Simulation summary

When AlGaK2O4 (I-4, No. 82) is calculated with mBEEF, the theoretical band gap is 4.62 eV.
When SeSr (P6_3/mmc, No. 194) is calculated with HLE17, the theoretical band gap is 3.27 eV. In the lab, SeSr (phase not stated) shows a band gap of 3.81 eV (2 K, indirect, X-Γ).